compound & case & theory & remark & E$_{vac}$ − E$_{VBM}$ [eV] \\
\hline
Bi1 S3 Sb1 & freestanding sheet, +0.8% biaxial strain in its plane & DFT-PBE & doubtful & 6.22 \\
Ge1 S1 Se1 Sn1 & freestanding sheet & DFT-PBEsol & doubtful & 4.72 \\